DFT results

When an O atom (bonded to 3 In; 2.53 Å from the defect) at an O vacancy holding two H (charge 0; as two H on metals; the missing O was bonded to 2 In and 2 Ga; nearest metals Ga at 1.8 Å, In at 2.3 Å, Ga at 2.5 Å, In at 2.6 Å and Ga at 3.5 Å) in amorphous ternary oxide containing indium and gallium in a mole ratio of 3 to 1 is calculated with r2SCAN (remark: such values missed their lab check; a learned potential made the glass), the C_Q(¹⁷O) is 4.89 MHz and the asymmetry parameter η of the electric field gradient tensor is 0.50.

We ran r2SCAN molecular dynamics on the recoil ejection of As from the surface of bare GaAs(110) slab (initial kinetic energy 10.06 eV on the highest As atom (As-Ga bonds to the surface: 3), velocity 50° from the outward normal at a random open azimuth, 1.35 nm² cell, 0 K, one trajectory) and found that its local moment μ_As (within atomic spheres, t = 139.68 fs) is 1.18 μ_B and its local moment μ_As (within atomic spheres, t = 175.7 fs) is 1.24 μ_B.

When cubic ZrN (zirconium nitride) [Fm-3m] ((100) equi-biaxial tensile straining with free Poisson relaxation perpendicular to the plane) is calculated with r2SCAN, the separation of the zirconium–nitrogen neighbours most extended by the load when biaxially strained by 0% is 2.293 angstrom, the separation of the zirconium–nitrogen neighbours most extended by the load when biaxially strained by 0.8% is 2.311 angstrom, the separation of the zirconium–nitrogen neighbours most extended by the load when biaxially strained by 2% is 2.339 angstrom, the separation of the zirconium–nitrogen neighbours most extended by the load when biaxially strained by 4% is 2.385 angstrom, the separation of the zirconium–nitrogen neighbours most extended by the load when biaxially strained by 6% is 2.431 angstrom and the separation of the zirconium–nitrogen neighbours most extended by the load when biaxially strained by 8% is 2.476 angstrom.

We ran PBEsol on grain boundary diffusion of Ga along the Σ5 (210)[001] symmetric tilt grain boundary in fcc Rh (remark: the same calculation in r2SCAN missed its lab check) and found that its segregation energy referenced to the solute's lowest-energy site in bulk Rh (negative values favor segregation) is -0.52 eV.